We ran PET-MAD-S 1.6 (machine-learned potential) on AgAuSb in F$\bar{4}$3m, cubic and found that its V/N is 22.5 Å^3/atom.